Simulation summary

We ran r2SCAN+rVV10 on one CO2 molecule in a-TiSi2O6 (guest stationary in the most stable position of one cell, its centre 2.92 Å from the nearest atom of the empty glass, nearest guest–host pair O–O at 2.80 Å) (remark: a learned potential made the glass; for the intact gas, which may also react with the glass) and found that its 7th highest harmonic vibrational wavenumber of the guest in the rigid glass is 80 cm-1, its 8th highest harmonic vibrational wavenumber of the guest in the rigid glass is 80 cm-1 and its 9th highest harmonic vibrational wavenumber of the guest in the rigid glass is 60 cm-1.
We ran r2SCAN+rVV10 on one N2 molecule in non-crystalline SiOₓ of composition x = 1.75 (Si40O70 cell) (static, min.-energy site, 1 cell, d(center–nearest atom) = 3.39 Å in pristine glass, min. contact d(N···O) = 3.22 Å) (remark: the glass is a bond-switching model) and found that its guest harm. vib. freq. (highest, glass fixed) is 2490 cm-1, its 2nd highest harmonic frequency of the guest (host atoms fixed) is 100 cm-1, its 3rd highest harmonic normal-mode frequency of the gas species with the glass network fixed is 80 cm-1, its 4th highest harmonic vibrational wavenumber of the guest in the rigid glass is 60 cm-1, its 5th highest harmonic vibrational wavenumber of the guest in the rigid glass is 50 cm-1 and its 6th highest harmonic vibrational wavenumber of the guest in the rigid glass is 40 cm-1.
When one Ar atom in a-LaAlO3 (at one cell's bottleneck, in a ring of 3 Al, 2 La and 5 O atoms, centred 1.95 Å from the nearest atom of the undisturbed glass, closest contact Ar to O 2.56 Å, at the transition state) is calculated with r2SCAN+rVV10 (remark: a learned potential made the glass; bonds of the glass change), the guest harm. vib. freq. (highest, glass fixed) is 310 cm-1 and the 2nd highest harmonic frequency of the guest (host atoms fixed) is 190 cm-1.
When one N2 molecule in amorphous Si52N56H16 (a model of Si-rich SiN:H at 13 at.% H concentration) (at one cell's bottleneck, in a ring of 8 Si and 6 N atoms, centred 1.22 Å from the nearest atom of the undisturbed glass, closest contact N to H 2.03 Å, at the transition state) is calculated with r2SCAN+rVV10 (remark: the glass is a bond-switching model; for the intact gas, which may also react with the glass), the guest harm. vib. freq. (highest, glass fixed) is 2380 cm-1, the 2nd highest harmonic frequency of the guest (host atoms fixed) is 360 cm-1, the 3rd highest harmonic normal-mode frequency of the gas species with the glass network fixed is 280 cm-1, the 4th highest harmonic vibrational wavenumber of the guest in the rigid glass is 230 cm-1 and the 5th highest harmonic vibrational wavenumber of the guest in the rigid glass is 210 cm-1.
When one triplet O2 molecule in a-Al3O3N (static, min.-energy site, 1 cell, d(center–nearest atom) = 2.13 Å in pristine glass, min. contact d(O···Al) = 2.28 Å) is calculated with r2SCAN+rVV10 (remark: a learned potential made the glass; bonds of the glass change; the search can miss sites where the gas takes an electron or reacts; the gas is partly an ion, which semilocal DFT favours), the guest harm. vib. freq. (highest, glass fixed) is 1450 cm-1, the 2nd highest harmonic frequency of the guest (host atoms fixed) is 310 cm-1, the 3rd highest harmonic normal-mode frequency of the gas species with the glass network fixed is 280 cm-1, the 4th highest harmonic vibrational wavenumber of the guest in the rigid glass is 230 cm-1, the 5th highest harmonic vibrational wavenumber of the guest in the rigid glass is 220 cm-1 and the 6th highest harmonic vibrational wavenumber of the guest in the rigid glass is 170 cm-1.
We ran r2SCAN+rVV10 on one H2O molecule in amorphous Na2Si2O5 (at one cell's lowest site, centred 0.79 Å from the nearest atom of the undisturbed glass, closest contact H to O 1.51 Å, at rest) (remark: a learned potential made the glass; bonds of the glass change; for the intact gas, which may also react with the glass) and found that its 7th highest harmonic vibrational wavenumber of the guest in the rigid glass is 310 cm-1, its 8th highest harmonic vibrational wavenumber of the guest in the rigid glass is 210 cm-1 and its 9th highest harmonic vibrational wavenumber of the guest in the rigid glass is 180 cm-1.
We ran r2SCAN+rVV10 on one H2O molecule in amorphous GeS2 (at one cell's bottleneck, in a ring of 9 Ge and 9 S atoms, centred 2.72 Å from the nearest atom of the undisturbed glass, closest contact H to S 2.31 Å, at the transition state) (remark: a learned potential made the glass; a lower path may be missing) and found that its guest harm. vib. freq. (highest, glass fixed) is 3800 cm-1, its 2nd highest harmonic frequency of the guest (host atoms fixed) is 3670 cm-1, its 3rd highest harmonic normal-mode frequency of the gas species with the glass network fixed is 1600 cm-1, its 4th highest harmonic vibrational wavenumber of the guest in the rigid glass is 370 cm-1, its 5th highest harmonic vibrational wavenumber of the guest in the rigid glass is 290 cm-1 and its 6th highest harmonic vibrational wavenumber of the guest in the rigid glass is 210 cm-1.
When one N2 molecule in a-As2Se3 (static, min.-energy site, 1 cell, d(center–nearest atom) = 2.84 Å in pristine glass, min. contact d(N···Se) = 3.15 Å) is calculated with r2SCAN+rVV10 (remark: a learned potential made the glass), the guest harm. vib. freq. (highest, glass fixed) is 2470 cm-1, the 2nd highest harmonic frequency of the guest (host atoms fixed) is 150 cm-1, the 3rd highest harmonic normal-mode frequency of the gas species with the glass network fixed is 140 cm-1, the 4th highest harmonic vibrational wavenumber of the guest in the rigid glass is 100 cm-1, the 5th highest harmonic vibrational wavenumber of the guest in the rigid glass is 90 cm-1 and the 6th highest harmonic vibrational wavenumber of the guest in the rigid glass is 70 cm-1.